Calculated properties

crystal	space group	system	method	remark	result
HgAs2O6(11-20) slab	P-31m	7.4 Å thick	PBEsol	doubtful: it includes the strain energy of another functional's geometry	surface energy per unit area 0.8 J/m²
BaSrZrTiO6	Pm	-	rev-vdW-DF2	doubtful: it includes the strain energy of another functional's geometry	excess enthalpy over a mechanical mixture of Amm2 BaSrTi2O6 and Amm2 BaSrZr2O6 14.29 meV atom⁻¹